Crystal & Space group & Case & Method & Density of states N(E) averaged over approximately E$_{F}$ ± 0.4 eV [states/eV per atom] \\
\hline
Mo2ZnO4 & Fd-3m & -1.5% uniaxial strain along [110] & WC & 0.508 \\